HSE06 gives the (010) surface of Sc2Ge2Se5 (Cm) (10.9 Å film) a calculated E_g^dir of 2.192 eV. r2SCAN-L predicts that the (001) surface of Pt2Pd8Sn (C2/m) (11.9 Å film) (remark: doubtful: it includes the strain energy of another functional's geometry) has a surface energy of 1.82 J/m2. MS2 predicts that the (110) surface of Pb3Sn3SeTe5 (P2/m) (7.7 Å film) (remark: doubtful: it includes the strain energy of another functional's geometry) has a surface energy of 0.36 J/m2. r2SCAN gives the (11-20) surface plane of Sr2PdGa3 (P-6m2, #187) (4.3-Å-thick slab) a work function φ of 3.20 eV. MACE-MPA-0 (machine-learned potential) gives HfZrIr4Zn2 (I-4m2) a volume of 15.7 Å³/atom. r2SCAN+D3(BJ)-ATM gives Ge_Ga in Mg9InGa2 (P4/mmm, #123) (1 of 8 replaced) a N(E) within ~0.4 eV of E_F of 0.368 states/eV per atom. PBEsol predicts that SrAgCu (P-6m2) has a compression modulus of 48 GPa. PBEsol gives Mg5ZnS5Se (R3, #146) a hole effective mass (harmonic mean over directions) of 0.630 m0 and a mixing enthalpy with respect to R3 Zn6S5Se and R3 Mg6S5Se of 10.74 meV/atom. rev-vdW-DF2 gives the (110) surface plane of Mg4ZnSn3 (P4/mmm, #123) (9.1-Å-thick slab) (remark: doubtful) a N(E) within ~0.2 eV of E_F of 0.271 states/eV per atom. HSE06 predicts that C_Ge⁰ (site 1 of 4) in Ge2Si3C2 (Cm, #8) (42-atom supercell, referenced to the pure elements) (remark: doubtful: it includes the strain energy of another functional's geometry) has an E_form of -1.33 eV. HISS predicts that a (10-10) film of Rb2AgRhCl6 (about 12 Å thick (on the ordered crystal's own axes), with K for the outermost Rb) has an EA of 3.01 eV. LDA predicts that a neutral F interstitial in NaFeAlH6 (P312) (72-atom cell) has a cell spin magnetic moment of 1 Bohr magnetons. PBEsol predicts that Zr_Ta in Au3TaSe4 (P-43m, #215) (1 of 4 replaced) has a substitution energy E_sub of -1.03 eV. HSE06 gives La4Pt4MgIn (P4/m, #83) a calculated band gap of 0.00 eV. MS0 predicts that Ba8Rh3Ag (R-3m) has a N(E) within ~0.4 eV of E_F of 0.608 states/eV per atom. r2SCAN predicts that V_Pt⁰ in Ti3Pt2PdZn2Al (Amm2, #38) (27-site supercell) has a N(E) within ~0.4 eV of E_F of 0.716 states/eV per atom. MS0 gives the (110) surface plane of Ru2AuAl3 (P4/mmm, #123) (8.7-Å-thick slab) a N(E) within ~0.2 eV of E_F of 0.345 states/eV per atom. PET-MAD-S 1.6 (machine-learned potential) predicts that V_Sr⁰ in BaSr2Ag6 (P6/mmm, #191) (27-atom supercell, referenced to the pure elements) has an E_form of 2.68 eV. r2SCAN gives the (100) surface plane of AuCu2SiS4 (I-42m, #121) (10.7-Å-thick slab) a surface energy of 0.50 J/m2. r2SCAN predicts that the (010) surface of TaRuSi (Pnma) (7.7 Å film) has a surface energy of 3.03 J/m2. r2SCAN gives La2Pt6Zn (P-3m1, #164) a calculated band gap of 0.00 eV. HISS gives V_Gd⁰ in GdSnO (P4/nmm, #129) (24-site supercell) a cell spin magnetic moment of 49.07 Bohr magnetons and a largest atomic spin magnetic moment of 6.909 Bohr magnetons. PBEsol predicts that the (101) surface plane of Cs2SeF4Cl2 (I4/m, #87) (11.6-Å-thick slab) has an E_vac − E_VBM of 6.08 eV. r2SCAN gives the (010) surface plane of PbSnSSe (P2_1/m, #11) (4.2-Å-thick slab) a surface energy of 0.16 J/m2.